rhombohedral Cu1 Ga1 Ni1 Sr1 (R3m, No. 160) was studied in DFT (r2SCAN), where its N(E_F) equals 0.49 per eV per atom.